Calculated properties

Task: estimate the r²SCAN+rVV10 result for Cs2Hg5Br2Cl10 (C2/m).
Answer: density 5.22 g/cm³, energy above competing phases 10 meV/atom and cohesive energy 2.26 eV/atom

Task: estimate the r²SCAN+rVV10 result for Tl2BaGeTe4 (I-42m).
Answer: shear modulus 5 GPa and Young's modulus 14.1 GPa